Simulation summary

| formula | space group | case | method | remark | result |
|---|---|---|---|---|---|
| fluorite-type nickel disilicide | - | Au on the Ni site | PBEsol | not checked against measurements | defect relaxation volume 14.5 Å³; dE_f/dε for biaxial strain in the (001) plane, tension positive -83 meV/%; ∂E_form/∂ε for [100] uniaxial loading with free lateral relaxation, tensile strain positive -24 meV/% |
| β-carborundum | - | Zn on the Si site, in its lowest form at each charge | r2SCAN | not checked against measurements | relaxation volume ΔV_rel of the 0 charge state 4.7 Å³; strain derivative of the formation energy in charge state 0 under tensile biaxial strain in the (001) plane -91 meV/%; rate of change of the formation energy with uniaxial-stress tensile strain along [110], q = 0, lowest value over orientations -59 meV/%; maximum ∂E_form/∂ε over orientations, uniaxial tension along [110] with lateral relaxation, charge state 0 -37 meV/% |
| cubic iridium | Fm-3m, no. 225 | I at a vacancy trap site, I next to 12 Ir | r2SCAN | rough, from a coarse k-mesh | defect relaxation volume 8.1 Å³ |
| TiSi2 | Fddd | Al on Ti's site, with a the shortest axis and c the longest | r2SCAN | - | ΔV_rel, 192-site supercell 1.3 Å³; shortest defect–Si distance 2.60 angstrom; Q_Bader(Al), defect atom 1.82 e |
| monoclinic hafnium dioxide | - | interstitial O, in its lowest form at each charge | HSE06 | not checked against measurements | relaxation volume (charge state -2, electron reservoir at the VBM) 2.4 Å³; defect relaxation volume in charge state -2 at EF = E_CBM 2.3 Å³; change in formation energy per unit tensile biaxial strain in the (001) plane for charge state -2 with the Fermi level at the valence band maximum -6 meV/%; strain derivative of the defect formation energy under uniaxial tension along [100], charge state -2, Fermi level at the VBM -3 meV/% |
| wurtzite AlN | P63mc | O on N's site next to interstitial N, in its lowest form at each charge | r2SCAN | not checked against measurements | relaxation volume ΔV_rel of the 0 charge state 9.4 Å³; strain derivative of the formation energy in charge state 0 under tensile biaxial strain in the (001) plane -98 meV/%; rate of change of the formation energy with uniaxial-stress tensile strain along [100], q = 0, lowest value over orientations -51 meV/%; maximum ∂E_form/∂ε over orientations, uniaxial tension along [100] with lateral relaxation, charge state 0 -3 meV/% |
| θ-TaN | P-6m2 | Pt on Ta's site | RPBE | not checked against measurements | defect relaxation volume 2.5 Å³; dE_f/dε for biaxial strain in the (001) plane, tension positive -129 meV/%; ∂E_form/∂ε for [100] uniaxial loading with free lateral relaxation, tensile strain positive -46 meV/% |
| β-trisilicon tetranitride | P6_3/m, no. 176 | N vacancy, in its lowest form at each charge | HSE06 | not checked against measurements | relaxation volume ΔV_rel of the 0 charge state -2.2 Å³ |
| alpha-quartz SiO2 | P3221 | interstitial Al, in the lowest form on its migration path | HSE06 | a rival form or path lies close; not checked against measurements | relaxation volume (charge state +3, electron reservoir at the VBM) -7.1 Å³; defect relaxation volume in charge state +3 at EF = E_CBM 43.4 Å³ |
| cubic yttrium(III) oxide | - | Si on the Y site complexed with an O vacancy, in its lowest form at each charge | r2SCAN | not checked against measurements | relaxation volume (charge state +2, electron reservoir at the VBM) -12.8 Å³; defect relaxation volume in charge state +2 at EF = E_CBM -4.1 Å³ |
| bixbyite indium sesquioxide | - | Pd on the In site, in its lowest form at each charge | DD-r²SCAN | not checked against measurements | relaxation volume ΔV_rel of the 0 charge state -3.5 Å³ |
| gallium mononitride | - | As on the N site, in its lowest form at each charge | DD-r²SCAN | not checked against measurements | relaxation volume ΔV_rel of the 0 charge state 17.0 Å³; strain derivative of the formation energy in charge state 0 under tensile biaxial strain in the (001) plane -326 meV/%; strain coefficient of the formation energy for uniaxial stress along [100], tension positive, charge state q = 0 -110 meV/% |
| alpha-aluminium oxide | - | Na on the Al site, in its lowest form at each charge | r2SCAN | not checked against measurements | relaxation volume ΔV_rel of the 0 charge state 8.8 Å³ |
| magnesium monoxide | - | O vacancy, in its lowest form at each charge | HSE06 | not checked against measurements | relaxation volume ΔV_rel of the 0 charge state 2.2 Å³; strain derivative of the formation energy in charge state 0 under tensile biaxial strain in the (001) plane -31 meV/%; strain coefficient of the formation energy for uniaxial stress along [110], tension positive, charge state q = 0 -15 meV/% |
| zinc-blende SiGe | F-43m, no. 216 | interstitial O complexed with interstitial O, an ordered alloy, in its lowest form at each charge | DD-r²SCAN | not checked against measurements | relaxation volume ΔV_rel of the 0 charge state 20.5 Å³; (dE_f/dε_∥)_min over orientations, (001) biaxial strain, tension positive, q = 0 -146 meV/%; max. slope of formation energy vs. (001) biaxial tensile strain across orientational variants of the defect, charge 0 -143 meV/%; rate of change of the formation energy with uniaxial-stress tensile strain along [110], q = 0, lowest value over orientations -134 meV/%; maximum ∂E_form/∂ε over orientations, uniaxial tension along [110] with lateral relaxation, charge state 0 -7 meV/% |
| HfZrO4 | Pc | Mg on Hf's site next to N on O's site, an ordered alloy, in its lowest form at each charge | HSE06 | not checked against measurements | relaxation volume (charge state +3, electron reservoir at the VBM) 7.6 Å³; defect relaxation volume in charge state +3 at EF = E_CBM 12.8 Å³; change in formation energy per unit tensile biaxial strain in the (001) plane for charge state +3 with the Fermi level at the valence band maximum -111 meV/%; strain derivative of the defect formation energy under uniaxial tension along [100], charge state +3, Fermi level at the VBM -65 meV/% |